## CoMnP4O12 (C2/c, #15)
r2SCAN+U results
bulk modulus B_0: 62 GPa